Computed values

At the DFT (r2SCAN) level, CaCuGe₂O₆ [C2/c] shows a VB effective density of states at 300 K of 2.1e+20 cm^-3, a valence-band separation E_v1 − E_v2 within the VBM spin channel of 0.03 eV and a magnitude of the VBM offset between spin channels of 0.48 eV.